First-principles data

A C atom (in C8H18N2Ni; bonded to H, N and 2 C; one of 2 alike) of the adsorbed product of the step Si-H* + Ni(iPr-amd)2 → Si-Ni(iPr-amd)* + HiPr-amd (iPr-amd = N,N'-diisopropylacetamidinato) on Si(100)-(2×1):H with H–Si–Si–H dimers (coverage 0.85 × 10¹⁴ cm⁻²) was studied in r²SCAN on r²SCAN+rVV10 geometries (remark: the product may have lower forms), where its ground-state Bader charge of C equals 0.44 e, its Bader charge on C in the core-hole state, including the charge of the hole equals -0.70 e and its adsorbate's uptake of Bader electrons in response to core ionisation (overstates the charge transfer) equals 0.23. Within RPBE, interstitial B at the Σ5 (210)[001] symmetric tilt grain boundary in CsCl-type NiAl (B at one atom per 0.37 nm² of GB, loading along the GB normal at 0 K, no Poisson relaxation, 88-site bicrystal cell, narrowest dimension 5.7 Å, GB separation 14 Å, strain from clean bicrystal length L_0, σ > 0 in tension) is found to have a normal stress σ_n (ε = 0%) of -1.6 GPa, a normal stress σ_n (ε = 3%) of 4.3 GPa, a normal stress σ_n (ε = 6%) of 8.8 GPa, a normal stress σ_n (ε = 9%) of 12.7 GPa, a normal stress σ_n (ε = 12%) of 15.7 GPa and a normal stress σ_n (ε = 13.5%) of 16.4 GPa. Within r²SCAN-D4/SMD//B3LYP-D4, the aqueous cleavage of the Si-C bond of Si(OH)F2-CH2SiH3 (a cluster model of SiC or SiCO) by HF with H3O⁺ (associative mechanism, 3 additional explicit waters, preformed etchant complex at 1 mol/L) (remark: this method missed its lab check) is found to have a Gibbs energy of activation at 25 °C taken as the largest increase from the reactants or any preceding minimum of 135.0 kJ/mol and a log10 k (Eyring, per bond, k in s⁻¹, 25 °C, 1 M preassociated etchant) of -10.9. Within r²SCAN, C on S's site next to C on S's site in 2H-WS2 [P63/mmc] (2H polytype, at the measured lattice, charge -2, D3h symmetry, local vibrational mode: the 4th highest of 5, shared by the defect's C and C) is found to have a Δω_harm (¹²C→¹³C at both defect C atoms) of -14.3 cm^-1. Within RPBE//r²SCAN+rVV10, the removal of one surface atom as Mo(g) on Br adsorbed on clean Mo(100), coverage 5.1 nm⁻² (simulation cell with a 0.79 nm² cross-section parallel to the surface) (remark: not checked against measurements; an upper bound; r2SCAN+rVV10's magnetism here may be an artefact) is found to have an E_removal (easiest site found, any ligands from the surface) of 5.94 eV. An Ir substitutional on Ga in InGaZnO4 [P2/m] (Ga and Zn ordered in rows, charge 0, spin 1, about Cs symmetry, nucleus: Ga with 5 O at 1.91 to 2.04 Å, 3.12 Å from the atom with the most spin) was studied in HSE (remark: the isotropic part lacks core polarization), where its principal value of A(⁶⁹Ga) closest to zero equals -13.7 MHz, its intermediate-magnitude principal value of the ⁶⁹Ga hyperfine tensor equals -14.8 MHz and its principal value of A(⁶⁹Ga) with the greatest magnitude equals -14.9 MHz. Within HSE, a complex of a H interstitial defect and a W substitutional on Hf in monoclinic HfO2 (spin-polarized, total moment 2 μB at charge state -1 and 1 μB at charge state -2, not the lowest-energy structure but a metastable one at charge state -2) (remark: the host also self-traps holes; such values missed their lab check) is found to have an emission linewidth at 0 K for hole capture by the -2 charge state of 0.51 eV. Within r²SCAN+rVV10, O3 adsorbed on GaN(0001), with three F for every four top Ga atoms (coverage 0.95 per nm², intact) (remark: the gap nearly closes, so it's sensitive to the cell and method; the slab has an unscreened polarization field; a bond of the surface opens) is found to have a shortest O-Ga bond length between adsorbate and surface of 2.00 Å and a maximum change in O–O bond length upon adsorption of 0.117 Å.